First-principles data

Within HSE06 + spin-orbit coupling, ZrIrBi in F-43m is found to have a undoped conductivity over relaxation time (600 K) of 0.0019 ×10¹⁸ per Ω m s and a undoped conductivity over relaxation time (900 K) of 0.042 ×10¹⁸ per Ω m s. tetragonal Ag2CuPS4 in No. 82 was studied in r2SCAN + spin-orbit coupling, where its undoped conductivity over relaxation time (a, 900 K) equals 0.0012 ×10¹⁸ per Ω m s and its undoped conductivity over relaxation time (c, 900 K) equals 0.00094 ×10¹⁸ per Ω m s. Within r2SCAN + spin-orbit coupling, rhombohedral MgCd4Se5 in No. 160 is found to have a undoped conductivity over relaxation time (a, 900 K) of 0.0027 ×10¹⁸ per Ω m s and a undoped conductivity over relaxation time (c, 900 K) of 0.0022 ×10¹⁸ per Ω m s. Within r2SCAN + spin-orbit coupling, triclinic Ag8Te3Se in No. 1 (remark: The undoped crystal's own electrons and holes change the coefficient by 10 μV/K or more up to 10¹⁹ per cm³ at 600 K and up to 10²⁰ at 900 K, and the second set's often at heavier doping and lower temperature too. Those values, of which some even have their sign reversed, hang on the gap, and on giving electrons and holes the same relaxation time. r2SCAN usually makes a gap too narrow. HSE06 gives these bands a gap of 0.56 eV) is found to have a undoped conductivity over relaxation time (300 K) of 0.0067 ×10¹⁸ per Ω m s, a undoped conductivity over relaxation time (600 K) of 0.32 ×10¹⁸ per Ω m s and a undoped conductivity over relaxation time (900 K) of 1.3 ×10¹⁸ per Ω m s. orthorhombic Cd2ZnSe2S in No. 36 was studied in r2SCAN + spin-orbit coupling, where its undoped conductivity over relaxation time (900 K) equals 0.00057 ×10¹⁸ per Ω m s. trigonal Li2CeP2 in No. 164 was studied in r2SCAN + spin-orbit coupling (remark: The undoped crystal's own electrons and holes change the coefficient by 10 μV/K or more up to 10¹⁸ per cm³ at 600 K and up to 10¹⁹ at 900 K, and the second set's often at heavier doping and lower temperature too. Those values hang on the gap, and on giving electrons and holes the same relaxation time. r2SCAN usually makes a gap too narrow. HSE06 gives these bands a gap of 1.36 eV), where its undoped conductivity over relaxation time (600 K) equals 0.014 ×10¹⁸ per Ω m s and its undoped conductivity over relaxation time (900 K) equals 0.36 ×10¹⁸ per Ω m s. monoclinic Cu2ZnSiTe3S in No. 8 was studied in HSE06 + spin-orbit coupling, where its undoped conductivity over relaxation time (600 K) equals 0.00014 ×10¹⁸ per Ω m s and its undoped conductivity over relaxation time (900 K) equals 0.0079 ×10¹⁸ per Ω m s. Ba2InSbSe5 in Cmc21 was studied in HSE06 + spin-orbit coupling, where its undoped conductivity over relaxation time (900 K) equals 0.00086 ×10¹⁸ per Ω m s. Within HSE06 + spin-orbit coupling, kiddcreekite Cu6SnWS8 is found to have a undoped conductivity over relaxation time (900 K) of 0.00035 ×10¹⁸ per Ω m s. Within r2SCAN + spin-orbit coupling, monoclinic Ag2PdP2O7 in No. 15 (remark: The undoped crystal's own electrons and holes change the coefficient by 10 μV/K or more up to 10¹⁸ per cm³ at 900 K, and the second set's often at heavier doping and lower temperature too. Those values hang on the gap, and on giving electrons and holes the same relaxation time. r2SCAN usually makes a gap too narrow. HSE06 gives these bands a gap of 3.13 eV) is found to have a undoped conductivity over relaxation time (900 K) of 0.00063 ×10¹⁸ per Ω m s. monoclinic gold monofluoride in No. 11 was studied in r2SCAN + spin-orbit coupling (remark: The undoped crystal's own electrons and holes change the coefficient by 10 μV/K or more up to 10²⁰ per cm³ at 300 K, up to 10²⁰ at 600 K and up to 10²⁰ at 900 K, and the second set's often at heavier doping and lower temperature too. Those values hang on the overlap, and on giving electrons and holes the same relaxation time. r2SCAN can close a real gap. HSE06 gives these bands a gap of 0.23 eV), where its undoped conductivity over relaxation time (best conducting, 300 K) equals 16 ×10¹⁸ per Ω m s, its undoped conductivity over relaxation time (best conducting, 600 K) equals 25 ×10¹⁸ per Ω m s, its undoped conductivity over relaxation time (best conducting, 900 K) equals 36 ×10¹⁸ per Ω m s, its undoped conductivity over relaxation time (second, 300 K) equals 15 ×10¹⁸ per Ω m s, its undoped conductivity over relaxation time (second, 600 K) equals 22 ×10¹⁸ per Ω m s and its undoped conductivity over relaxation time (second, 900 K) equals 28 ×10¹⁸ per Ω m s. monoclinic Ru2As3P in No. 6 was studied in HSE06 + spin-orbit coupling, where its undoped conductivity over relaxation time (600 K) equals 0.0018 ×10¹⁸ per Ω m s and its undoped conductivity over relaxation time (900 K) equals 0.054 ×10¹⁸ per Ω m s. Within r2SCAN + spin-orbit coupling, Ba3Bi2Te2S4 in R-3m (remark: The undoped crystal's own electrons and holes change the coefficient by 10 μV/K or more up to 10¹⁸ per cm³ at 300 K, up to 10¹⁹ at 600 K and up to 10²⁰ at 900 K, and the second set's often at heavier doping and lower temperature too. Those values, of which some even have their sign reversed, hang on the gap, and on giving electrons and holes the same relaxation time. r2SCAN usually makes a gap too narrow. HSE06 gives these bands a gap of 0.33 eV) is found to have a undoped conductivity over relaxation time (a, 300 K) of 0.032 ×10¹⁸ per Ω m s, a undoped conductivity over relaxation time (a, 600 K) of 0.52 ×10¹⁸ per Ω m s and a undoped conductivity over relaxation time (a, 900 K) of 1.5 ×10¹⁸ per Ω m s. Within r2SCAN + spin-orbit coupling, tetragonal BaRh2B2 in No. 139 (remark: The undoped crystal's own electrons and holes change the coefficient by 10 μV/K or more up to 10²¹ per cm³ at 300 K, up to 10²¹ at 600 K and up to 10²¹ at 900 K, and the second set's often at heavier doping and lower temperature too. Those values hang on the overlap, and on giving electrons and holes the same relaxation time. r2SCAN can close a real gap) is found to have a undoped conductivity over relaxation time (a, 300 K) of 240 ×10¹⁸ per Ω m s, a undoped conductivity over relaxation time (a, 600 K) of 240 ×10¹⁸ per Ω m s, a undoped conductivity over relaxation time (a, 900 K) of 250 ×10¹⁸ per Ω m s, a undoped conductivity over relaxation time (c, 300 K) of 110 ×10¹⁸ per Ω m s, a undoped conductivity over relaxation time (c, 600 K) of 110 ×10¹⁸ per Ω m s and a undoped conductivity over relaxation time (c, 900 K) of 110 ×10¹⁸ per Ω m s. rucklidgeite (PbBi2Te4) in R-3m was studied in r2SCAN + spin-orbit coupling (remark: The undoped crystal's own electrons and holes change the coefficient by 10 μV/K or more up to 10¹⁹ per cm³ at 300 K, up to 10²⁰ at 600 K and up to 10²⁰ at 900 K, and the second set's often at heavier doping and lower temperature too. Those values hang on the gap, and on giving electrons and holes the same relaxation time. r2SCAN usually makes a gap too narrow. HSE06 gives these bands a gap of 0.11 eV), where its undoped conductivity over relaxation time (a, 300 K) equals 0.58 ×10¹⁸ per Ω m s, its undoped conductivity over relaxation time (a, 600 K) equals 3.4 ×10¹⁸ per Ω m s, its undoped conductivity over relaxation time (a, 900 K) equals 7.5 ×10¹⁸ per Ω m s, its undoped conductivity over relaxation time (c, 300 K) equals 0.10 ×10¹⁸ per Ω m s, its undoped conductivity over relaxation time (c, 600 K) equals 0.73 ×10¹⁸ per Ω m s and its undoped conductivity over relaxation time (c, 900 K) equals 1.9 ×10¹⁸ per Ω m s. Within HSE06 + spin-orbit coupling, monoclinic Hg2CdTe3 in No. 9 is found to have a undoped conductivity over relaxation time (300 K) of 0.030 ×10¹⁸ per Ω m s, a undoped conductivity over relaxation time (600 K) of 0.35 ×10¹⁸ per Ω m s and a undoped conductivity over relaxation time (900 K) of 0.97 ×10¹⁸ per Ω m s.